Calculated properties

WRu5 [P-62m], (10-10) surface, 4.1 Å film by r2SCAN+rVV10 → surface energy 3.6 J m⁻²
ordered Ga<sub>0.5</sub>Al<sub>1.5</sub>NP [No. 156], (11-20) surface plane, 8.7 Å thin film by PET-OMAD-S (machine-learned potential) → surface energy 0.5 J m⁻²
AlPt<sub>5</sub> [No. 12], (110) surface plane, 10.9 Å thin film by EAM (force field) → surface energy 2.2 J m⁻²
BaGa<sub>2</sub>Pt<sub>2</sub> [No. 129], (100) surface plane, 8.9 Å thin film by HSE06 (remark: doubtful: it includes the strain energy of another functional's geometry) → surface energy 0.7 J m⁻²
Al<sub>2</sub>CuGaHf<sub>3</sub>Rh<sub>2</sub> [No. 38], (010) surface plane, 18.5 Å thin film by r²SCAN → surface energy 2.3 J m⁻²
BeTe<sub>2</sub>Zn [No. 33], (010) surface plane, 16.5 Å thin film by rSCAN (remark: doubtful: it includes the strain energy of another functional's geometry) → surface energy 0.3 J m⁻²
Al<sub>3</sub>Co<sub>2</sub>Ti [No. 123], (110) surface plane, 9.9 Å thin film by LDA (remark: doubtful: it includes the strain energy of another functional's geometry) → surface energy 2.4 J m⁻²
Ag<sub>3</sub>RhZn<sub>4</sub> [No. 123], (110) surface plane, 4.3 Å thin film by HISS (remark: doubtful: it includes the strain energy of another functional's geometry) → surface energy 1.1 J m⁻²
ordered LaAs<sub>0.5</sub>Sb<sub>0.5</sub> [No. 194], (11-20) surface plane, 11.0 Å thin film by r²SCAN → surface energy 1.0 J m⁻²
SSbSc<sub>2</sub> [No. 160], (11-20) surface plane, 3.7 Å thin film by PBEsol → surface energy 0.9 J m⁻²
lead disulfide [No. 58], (100) surface plane, 10.8 Å thin film by WC (remark: doubtful: it includes the strain energy of another functional's geometry) → surface energy 0.4 J m⁻²
MgCdSSe [P4/mmm], (110) surface, 16.3 Å film by PET-OMAD-S (machine-learned potential) → surface energy 0.3 J m⁻²
CuMgRhSn [No. 216], (110) surface plane, 8.9 Å thin film by r²SCAN → surface energy 1.0 J m⁻²
O<sub>5</sub>Sr<sub>2</sub>Zn<sub>3</sub> [No. 71], (010) surface plane, 6.3 Å thin film by HSE06 → surface energy 0.7 J m⁻²
strontium nickelate [No. 62], (001) surface plane, 10.7 Å thin film by PBEsol → surface energy 0.8 J m⁻²
TiZnZr<sub>4</sub> [No. 65], (010) surface plane, 12.9 Å thin film by PBEsol → surface energy 1.8 J m⁻²
AlLaZn [No. 12], (110) surface plane, 3.9 Å thin film by r²SCAN → surface energy 1.3 J m⁻²
Cu<sub>2</sub>FePt [No. 119], (100) surface plane, 5.5 Å thin film by HSE06 (remark: doubtful: it includes the strain energy of another functional's geometry) → surface energy 1.6 J m⁻²
Au<sub>2</sub>RhZn<sub>3</sub> [No. 123], (110) surface plane, 4.3 Å thin film by PET-OMat-S (machine-learned potential) → surface energy 1.0 J m⁻²
CuRh<sub>4</sub> [No. 87], (110) surface plane, 12.6 Å thin film by MACE-MPA-0 (machine-learned potential) → surface energy 2.6 J m⁻²
PtV [No. 123], (110) surface plane, 9.4 Å thin film by LDA (VWN) (remark: doubtful: it includes the strain energy of another functional's geometry) → surface energy 3.1 J m⁻²
LaNi<sub>3</sub>Zn<sub>2</sub> [No. 63], (110) surface plane, 12.2 Å thin film by HSE06 (remark: doubtful: it includes the strain energy of another functional's geometry) → surface energy 1.2 J m⁻²
BaRh<sub>2</sub>Zn<sub>2</sub> [No. 139], (100) surface plane, 9.0 Å thin film by r2SCAN+SOC (remark: doubtful: it includes the strain energy of another functional's geometry) → surface energy 1.1 J m⁻²
Cd<sub>2</sub>InNaS<sub>4</sub> [No. 121], (100) surface plane, 15.1 Å thin film by r2SCAN+SOC (remark: doubtful: it includes the strain energy of another functional's geometry) → surface energy 0.6 J m⁻²
AlBa<sub>2</sub>Pt [No. 160], (11-20) surface plane, 4.4 Å thin film by HSEsol (remark: doubtful: it includes the strain energy of another functional's geometry) → surface energy 0.5 J m⁻²
AsAuLa [No. 156], (11-20) surface plane, 11.0 Å thin film by PBEsol → surface energy 1.0 J m⁻²
CuPt<sub>2</sub> [No. 194], (0001) surface plane, 13.2 Å thin film by HSE06 (remark: doubtful: it includes the strain energy of another functional's geometry) → surface energy 1.1 J m⁻²
HfZr<sub>2</sub> [No. 191], (11-20) surface plane, 9.9 Å thin film by HSE12s+SOC (remark: doubtful: it includes the strain energy of another functional's geometry) → surface energy 2.0 J m⁻²
Pd6CuAs [I4/mmm], (100) surface, 6.1 Å film by PBEsol → surface energy 1.6 J m⁻²
AuInSc [No. 194], (10-10) surface plane, 16.5 Å thin film by SOGGA (remark: doubtful: it includes the strain energy of another functional's geometry) → surface energy 1.5 J m⁻²
NiPt<sub>2</sub>Ru<sub>3</sub> [No. 8], (010) surface plane, 4.1 Å thin film by r²SCAN (remark: doubtful) → surface energy 2.5 J m⁻²
ZrPt6Zn5 [Cmmm], (010) surface, 12.0 Å film by HSE06 (remark: doubtful: it includes the strain energy of another functional's geometry) → surface energy 1.7 J m⁻²